First-principles data

| formula | symmetry | functional | result |
|---|---|---|---|
| Li₁₆Fe₈GaB₇O₃₂ | C2, #5 | DFT-HSE06 | mass density 3.28 g/cm3; ΔE vs. competing phases 45 meV atom⁻¹ |
| YScFe₄ | F4̄3m, #216 | DFT-r2SCAN | mass density 6.33 g/cm3; ΔE vs. competing phases 46 meV atom⁻¹; atomisation energy per atom 4.51 eV per atom; N(E_F) 1.06 per eV per atom |